| crystal | system | method | result |
|---|---|---|---|
| gaseous BCl2(Me-amd)⁻ | doublet, anion of: dichloro(N,N'-dimethylacetamidinato)borane | ωB97X-D3(BJ) | Hirshfeld charge on the B atom 0.11 e; least positive Hirshfeld charge on one Cl atom -0.27 e; most positive Hirshfeld charge on one Cl atom -0.25 e; Hirshfeld charge on the N,N'-dimethylacetamidinato ligand -0.58 e; Hirshfeld spin population on the B atom 0.03; Hirshfeld spin population on each Cl atom 0.01 |
| gaseous BS⁻ | singlet, anion of: boron monosulfide | ωB97X-D3(BJ) | Hirshfeld charge on the B atom -0.47 e; Hirshfeld charge on the S atom -0.53 e |